{"compound": "In3Ga2As4Sb", "space_group": "Cm", "system": "(010) surface, 8.5 Å film", "method": "vdW-DF3-opt2", "calculated E_gap [eV]": 0.83}
{"compound": "CuMgP", "space_group": "F4̄3m", "method": "HSE06", "calculated E_gap [eV]": 1.61}